r2SCAN predicts that Sn3AlBa4 (Pmm2, orthorhombic) has a N(EF) including spin-orbit coupling of 0.40 per eV per atom.
r2SCAN+rVV10 gives GaCuBa2 (R3m, rhombohedral) an elastic modulus c11 of 31.0 GPa, an elastic modulus c12 of 10.1 GPa, an elastic modulus c13 of 8.2 GPa, an elastic modulus c33 of 20.1 GPa, an elastic modulus c44 of 2.3 GPa and an elastic modulus c14 of 1.2 GPa.